First-principles data

BEEF-vdW on rev-vdW-DF2 geometries gives an ordered monolayer of the alkyne C10H18 (R-C≡CH → RCC* + ½ H2, R = octyl) on bare TiN(100) (3.2 molecules per nm², 2 per cell) (remark: not checked against measurements) a reaction energy per molecule relative to the uncoated surface and gas-phase molecules (negative = favorable) of -0.76 eV and a φ (uncoated substrate) of 3.15 eV.

BEEF-vdW on rev-vdW-DF2 geometries gives an ordered monolayer of the amine C6H7N (R-NH2 → RNH2*, R = phenyl) on unmodified molybdenum (110) (grafting density 4.09 molecules/nm², 2 per simulation cell) (remark: not checked against measurements) a reaction energy per molecule relative to the uncoated surface and gas-phase molecules (negative = favorable) of -0.49 eV and a φ (uncoated substrate) of 4.80 eV.

r²SCAN+rVV10 on rev-vdW-DF2 geometries gives an ordered monolayer of the carboxylic acid C12H24O2 (R-COOH → RCOO* + H*, R = undecyl, H* on a surface anion) on bare monoclinic HfO2(-111) (4.58 molecules per nm², 2 per cell) (remark: not checked against measurements) a reaction energy per molecule relative to the uncoated surface and gas-phase molecules (negative = favorable) of -3.12 eV.

optB88-vdW on rev-vdW-DF2 geometries gives an ordered monolayer of the amine C8H19N (R-NH2 → RNH2*, R = octyl) on pristine (001) facet of monoclinic-phase WO3 (grafting density 1.84 molecules/nm², 1 per simulation cell) (remark: not checked against measurements) a reaction energy per molecule relative to the uncoated surface and gas-phase molecules (negative = favorable) of -2.44 eV.

optB88-vdW on rev-vdW-DF2 geometries predicts that an ordered monolayer of the silanetriol C6H8O3Si (O-H* + R-Si(OH)3 → O-Si(OH)2R* + H2O, R = phenyl) on α-cristobalite SiO2(101) with 4.9 single silanols per nm² (4.9 molecules per nm², 2 per cell) (remark: not checked against measurements; the silanes aren't cross-linked; includes a rearrangement of the surface) has a reaction energy per molecule relative to the uncoated surface and gas-phase molecules (negative = favorable) of -1.11 eV.

r²SCAN+rVV10 on rev-vdW-DF2 geometries gives an ordered monolayer of the sulfonic acid C18H38O3S (R-SO3H → RSO3* + ½ H2, R = octadecyl) on unmodified copper (100) (grafting density 5.26 molecules/nm², 2 per simulation cell) (remark: not checked against measurements) a reaction energy per molecule relative to the uncoated surface and gas-phase molecules (negative = favorable) of -3.13 eV and a φ (uncoated substrate) of 4.66 eV.

BEEF-vdW on rev-vdW-DF2 geometries predicts that an ordered monolayer of the sulfonic acid C8H18O3S (R-SO3H → RSO3* + H*, R = octyl, H* on a surface anion) on pristine (101) face of TiO2 in the anatase structure (grafting density 2.58 molecules/nm², 1 per simulation cell) (remark: not checked against measurements) has a reaction energy per molecule relative to the uncoated surface and gas-phase molecules (negative = favorable) of -1.92 eV.

BEEF-vdW on rev-vdW-DF2 geometries predicts that an ordered monolayer of the phosphonic acid C6H7O3P (R-PO(OH)2 → RPO3H* + H*, R = phenyl, H* on a surface anion) on unfunctionalized Cu2O(111) (grafting density 3.23 molecules/nm², 1 per simulation cell) (remark: not checked against measurements; a non-stoichiometric surface may be more stable; includes a rearrangement of the surface) has a reaction energy per molecule relative to the uncoated surface and gas-phase molecules (negative = favorable) of -2.21 eV.

optB88-vdW on rev-vdW-DF2 geometries predicts that an ordered monolayer of the alcohol C12H26O (R-OH → RO* + ½ H2, R = dodecyl) on unmodified ruthenium (0001) (grafting density 5.29 molecules/nm², 1 per simulation cell) (remark: not checked against measurements) has a reaction energy per molecule relative to the uncoated surface and gas-phase molecules (negative = favorable) of -2.06 eV.

optB88-vdW on rev-vdW-DF2 geometries predicts that an ordered monolayer of the thiol C12H23F3S (R-SH → RS* + ½ H2, R = 12,12,12-trifluorododecyl) on bare W(110) (4.04 molecules per nm², 2 per cell) (remark: not checked against measurements) has a reaction energy per molecule relative to the uncoated surface and gas-phase molecules (negative = favorable) of -3.70 eV.

optB88-vdW on rev-vdW-DF2 geometries gives an ordered monolayer of the carboxylic acid C12H24O2 (R-COOH → RCOO* + H*, R = undecyl, H* on a surface anion) on Al2O3(0001) (α phase, clean surface) (grafting density 5.11 molecules/nm², 1 per simulation cell) (remark: not checked against measurements) a reaction energy per molecule relative to the uncoated surface and gas-phase molecules (negative = favorable) of -3.49 eV.

BEEF-vdW on rev-vdW-DF2 geometries gives an ordered monolayer of the thiol C11H24S (R-SH → RS* + ½ H2, R = undecyl) on unmodified cobalt (0001) (grafting density 4.76 molecules/nm², 1 per simulation cell) (remark: not checked against measurements) a reaction energy per molecule relative to the uncoated surface and gas-phase molecules (negative = favorable) of -1.85 eV and a φ (uncoated substrate) of 5.13 eV.